Calculated properties

subsurface O interstitial in Rh(111) (weakest-bound O at 14.2 atoms/nm² (8/cell), most stable subsurface site at depth ≤ 2.15 Å, others still adsorbed) was studied in rev-vdW-DF2 (remark: this method missed its lab check on pure metals), where its energy relative to adsorbed O equals 1.37 eV.
subsurface interstitial O under the Si-terminated ZrSi2(021) surface (axes c < a < b, the most weakly bound atom of an adsorbed layer of 9.8 O atoms/nm² (6 per cell), with the others left on the surface, most stable site 2.58 to 5.16 Å deep) was studied in RPBE on rescaled rev-vdW-DF2 geometries (remark: the same calculation in rev-vdW-DF2 missed its lab check on pure metals), where its energy relative to adsorbed O equals 2.10 eV.
Within BEEF-vdW on rescaled rev-vdW-DF2 geometries, subsurface interstitial O beneath the Mo/Si-terminated tetragonal MoSi2(110) surface (O adlayer at 9.3 at./nm² (5 at./cell), most weakly held atom buried at its energetically preferred site 2.15–4.3 Å down, rest of the layer still on the surface) (remark: the same calculation in rev-vdW-DF2 missed its lab check on pure metals) is found to have an energy relative to adsorbed O of 3.13 eV.
Within RPBE on rescaled rev-vdW-DF2 geometries, O at a subsurface interstitial site of Si-terminated PtSi(011) (axes b < a < c, O adlayer of 5.1 atoms/nm² (4 per cell), minimum-energy site ≤ 2.37 Å deep for the most weakly bound atom, with the rest left on the surface) (remark: the same calculation in rev-vdW-DF2 missed its lab check on pure metals; the layer reconstructs the surface, and other reconstructions may be lower; a whole plane shifted sideways, so it may depend on the slab's size; metastable, as a structure with a displaced host atom lies over 1 eV lower) is found to have an energy relative to adsorbed O of 2.79 eV.
O at a subsurface interstitial site of Si-terminated IrSi(011) (axes b < a < c, O adlayer of 10.2 atoms/nm² (8 per cell), minimum-energy site ≤ 2.15 Å deep for the most weakly bound atom, with the rest left on the surface) was studied in RPBE on rescaled rev-vdW-DF2 geometries (remark: the same calculation in rev-vdW-DF2 missed its lab check on pure metals; the layer reconstructs the surface, and other reconstructions may be lower; a whole plane shifted sideways, so it may depend on the slab's size), where its energy relative to adsorbed O equals 1.07 eV.